DFT results

Crystal & Symmetry & System & Method & Result & experimental value \\
\hline
rock-salt HgSe & Fm$\bar{3}$m & - & optB88-vdW & N(E) within ~0.2 eV of E$_F$ 0.572 states/eV per atom; mean carrier speed at the Fermi energy 6.206 10⁵ m/s & - \\
PbZrO3 & Amm2 & +1.5% shear strain between [100] and [010] & G0W0+BSE & n(589 nm) with excitonic effects 2.550 & unstrained PbZrO3 (Pbam): refractive index 2.18 (at 589 nm, middle principal value) \\
ScSb$_3$Se$_4$Te$_2$ & Cm & - & PET-OMat-S+D3(BJ) (machine-learned potential) & heat of formation -0.5 eV atom⁻¹ & - \\
Rb$_4$NaLiB$_2$P$_4$ & Cm & - & r²SCAN & E$_{onset}$ (α = 10 μm⁻¹) 2.570 eV; reflectivity R(λ = 589 nm) 20.44 %; refractive index at 589 nm 2.650; extinction coefficient κ (λ = 589 nm) 0.000; refractive index at 193 nm 1.653; extinction coefficient κ (λ = 193 nm) 1.037 & - \\